First-principles data

formula  theory  remark  harmonic heat capacity (100 K) [J/(g K)]  harmonic heat capacity (150 K) [J/(g K)]  harmonic heat capacity (200 K) [J/(g K)]  harmonic heat capacity (250 K) [J/(g K)]  harmonic heat capacity (300 K) [J/(g K)]  harmonic heat capacity (400 K) [J/(g K)]
glassy Si–C (50 at.% Si and 50 at.% C, 2.539 g/cc)  r2SCAN+rVV10  a learned potential made the glass; the glass is under strong stress  0.176  0.357  0.524  0.663  0.774  0.928